DFT results

Calculations on a dangling bond on a Ga atom bonded to three N, with H added, near the interface of SiO₂ on the polar orientations of Al₀.₂₅Ga₀.₇₅N (0.6 Å into the Al0.25Ga0.75N from interface 1, the metal face, (0001), of Al0.25Ga0.75N against SiO2) with r²SCAN (remark: one site in one model; a lower structure may be missing; not checked against measurements) yield a dissociation energy to interstitial H 4.8 Å inside the Al₀.₂₅Ga₀.₇₅N, Fermi level at the middle of the Al₀.₂₅Ga₀.₇₅N band gap of 1.10 eV and an E_bind(H) w.r.t. H_i 4.8 Å into Al₀.₂₅Ga₀.₇₅N, positive if bound, EF at CBM(Al₀.₂₅Ga₀.₇₅N) of 2.37 eV.